DFT results

Crystal, Space group, Functional, Result
Dy2GeAt2, R-3m, r2SCAN+rVV10, distance to the next valence band 0.00 eV
Y2ScRhAl3Si2, Amm2, DFT-r2SCAN, interband ε2 (0.5 eV) 22; interband ε2 (0.75 eV) 9.9; interband ε2 (1 eV) 17; interband ε2 (1.25 eV) 21; interband ε2 (1.5 eV) 21; interband ε2 (2 eV) 21
ScMnFeSi2, I-4m2, DFT-r2SCAN, bulk modulus 137 GPa
Tl3Bi2AsTe6, C2/m, r2SCAN+rVV10, mean Bader charge (Tl) 0.43 e; mean Bader charge (Bi) 0.81 e; mean Bader charge (As) 0.29 e; mean Bader charge (Te) -0.53 e
NaAgZnF4, Imma, DFT-r2SCAN, mean Bader basin volume (Na) 8.1 Å³; mean Bader basin volume (Ag) 23.7 Å³; mean Bader basin volume (Zn) 8.7 Å³; mean Bader basin volume (F) 14.6 Å³
AgZn2, Cmcm, DFT-r2SCAN, colour CIELAB (L*) 82; colour CIELAB (a*) 1; colour CIELAB (b*) -6; colour CIELAB (C*) 6
YAu2In3, Pmc2_1, DFT-r2SCAN, resistivity times mean free path along worst axis 34.7 ×10⁻¹⁶ Ω m²
Cs2Rb3KBr6, C2/m, r2SCAN+rVV10, nearest neighbours (K–Br) 3.38 Å; nearest neighbours (Rb–Br) 3.38 Å; nearest neighbours (Cs–Br) 3.53 Å
K3LiNp2O6, C2/m, r2SCAN shifted to the HSE06 gap, refractive index at 589 nm (perpendicular to the ab plane) 1.79; refractive index at 589 nm (at 23° from b) 1.92; refractive index at 589 nm (at 23° from a) 1.94
Ba2P6O17, P2_1/c, DFT-r2SCAN, electron density of states mass 0.58 m_e; effective density of conduction states at 300 K 1.1e+19 per cm³; distance to the next conduction band 0.25 eV; hole mass 34 m_e; hole density of states mass 18 m_e; effective density of valence states at 300 K 1.9e+21 per cm³
La2Au3Ga2, Cmcm, DFT-r2SCAN, interband ε2 (0.5 eV) 73; interband ε2 (0.75 eV) 52; interband ε2 (1 eV) 37; interband ε2 (1.25 eV) 26; interband ε2 (1.5 eV) 24; interband ε2 (2 eV) 19
Mo5RhIr4, P4/mmm, DFT-r2SCAN, bulk modulus 324 GPa
MnTiGeO6, P4_2nm, r2SCAN+U, elastic constant (C11) 312 GPa; elastic constant (C12) 207 GPa; elastic constant (C13) 162 GPa; elastic constant (C33) 513 GPa; elastic constant (C44) 145 GPa; elastic constant (C66) 241 GPa
MnCo2GaC, P4/mmm, DFT-r2SCAN, bulk modulus 144 GPa
YPt5As, P4/mmm, DFT-HSE06, calculated band gap 0.00 eV
Nb2VFe5B2, P4/mbm, DFT-r2SCAN, calculated band gap 0.00 eV
La3FeZn, C2/m, DFT-r2SCAN, elastic constant (C44) 13.5 GPa; elastic constant (C55) 9.1 GPa; elastic constant (C66) 12.5 GPa; elastic constant (C15) 0.1 GPa; elastic constant (C25) 5.2 GPa; elastic constant (C35) 1.7 GPa
Hf2Pd9Bi, P4/mmm, DFT-r2SCAN, states at the Fermi level per eV per atom of its element (Hf 5d) 0.24; states at the Fermi level per eV per atom of its element (Pd 4d) 0.15; states at the Fermi level per eV per atom of its element (Bi 6s) 0.018; states at the Fermi level per eV per atom of its element (Bi 6p) 1.01
Sr2Pd6SnP, R-3m, DFT-r2SCAN, nearest neighbours (Pd–P) 2.29 Å; nearest neighbours (Pd–Sn) 2.62 Å; nearest neighbours (Sr–Pd) 3.34 Å
Zr4Co3Rh, R-3m, DFT-r2SCAN, volume 16.9 Å³/atom
Sr3SnS4, Pmm2, r2SCAN+rVV10, shear modulus 29.9 GPa; Young's modulus 75.2 GPa; Poisson ratio 0.26; density 3.96 g/cm³; hydrostatic bulk modulus 51.8 GPa; universal anisotropy index 1.1
Mg14SiBi, P-6m2, DFT-r2SCAN, states at the Fermi level per eV per atom of its element (Si 3p) 0.58; states at the Fermi level per eV per atom of its element (Bi 6s) 0.008; states at the Fermi level per eV per atom of its element (Bi 6p) 0.34
Ba7CuAu4, Cm, DFT-r2SCAN, mean Bader basin volume (Ba) 35.5 Å³; mean Bader basin volume (Cu) 42.6 Å³; mean Bader basin volume (Au) 48.5 Å³
MgAu8Ga2, P-1, DFT-r2SCAN, nearest neighbours (Au–Ga) 2.58 Å; nearest neighbours (Mg–Au) 2.81 Å